rev-vdW-DF2 gives the reaction Rh(EtCp)(chd)* → Rh(cyclo[CH2CHCHCHCHCH])(EtCp)* + H* on Rh(211) precovered with 7.3 CO per nm² (1.78 nm² cell, chd: 1,3-cyclohexadiene) (remark: the barrier may be far too high, as the path may not begin at the reactant's lowest pose; the barrier may be too low, as DFT didn't follow the whole path) a C-H distance in the transition state (breaking bond) of 1.56 Å, a magnitude of the transition state's imaginary frequency (rigid slab) of 873 cm-1, a net Bader charge on the adsorbate in the transition state of 0.74 e and a zero-point correction to the forward barrier of -0.22 eV.